crystal, theory, remark, Δ_rE for separately adsorbed species [eV]
CFO* → CF* + O* on Co(0001), r2SCAN+rVV10//rev-vdW-DF2, not checked against measurements, -0.31
CH3N(C)CH2* + O* → CH3N(C)CH* + OH* step on the (0001) surface of Ru, RPBE//rev-vdW-DF2, not checked against measurements, 0.73